First-principles data

According to rev-vdW-DF2, a sheet of W2MoS3Se3 [Cm] (1 layer) has a hole eff. mass (directional harmonic avg.) of 0.515 m_e.

According to optB86b-vdW, Ge2SSe [P21/m] has a hole eff. mass (directional harmonic avg.) of 0.584 m_e.

According to PBEsol, Mg6SeS5 [P31m] has a hole eff. mass (directional harmonic avg.) of 0.639 m_e, a Hill shear modulus of 17.22 GPa, a polycrystalline Young's modulus (Hill) of 46.89 GPa, a highest Γ-point phonon frequency of the simulation cell of 346.8 cm⁻¹, an enthalpy of mixing ΔH_mix from the P63mc end members MgSe and MgS of 2.110 meV per atom and an isotropic Poisson ratio (VRH) of 0.361.

According to LAK, Mo3WTe5Se3 [Pm] has a hole eff. mass (directional harmonic avg.) of 1.409 m_e.

According to r2SCAN+D3(BJ), SnPbI6 [R3] has a hole eff. mass (directional harmonic avg.) of 1.048 m_e.

At the PBE+D3 level, In3Se2S [Cm] shows a hole eff. mass (directional harmonic avg.) of 0.155 m_e.

At the PBE level, HfSnSe4 [C2] (remark: doubtful) shows a hole eff. mass (directional harmonic avg.) of 0.640 m_e.

At the PBE+D3(BJ) level, Bi2Sb2TeS5 [Cm] shows a hole eff. mass (directional harmonic avg.) of 0.602 m_e and an enthalpy of mixing ΔH_mix from the R3m end members BiSbTe3 and BiSbS3 of -8.447 meV per atom.

According to PBE+D3(BJ), a two-dimensional structure of BiSbSe2Te [P2/m] (2 layers) has a hole eff. mass (directional harmonic avg.) of 0.321 m_e.

According to AM05, GaAl2In3N6 [P31m] has a hole eff. mass (directional harmonic avg.) of 0.361 m_e.

At the optB88-vdW level, a two-dimensional structure of ordered AlSe0.5S0.5 [P6_3mc] (3 layers) shows a hole eff. mass (directional harmonic avg.) of 4.656 m_e.

At the GLLB-SC level, a two-dimensional structure of 2H-molybdenum ditelluride [P6_3/mmc] (1 layer) shows a hole eff. mass (directional harmonic avg.) of 0.666 m_e.

According to LDA, a two-dimensional structure of rhombohedral tungsten disulfide (2 layers) has a hole eff. mass (directional harmonic avg.) of 0.910 m_e.

According to PBE+D3(BJ), LiAlSiGeO6 [C2] has a hole eff. mass (directional harmonic avg.) of 2.147 m_e.

According to PBE, germanium dioxide [P6_322] has a hole eff. mass (directional harmonic avg.) of 2.523 m_e.

At the LDA level, Ca2SbCl [P3m1] (remark: doubtful) shows a hole eff. mass (directional harmonic avg.) of 0.790 m_e.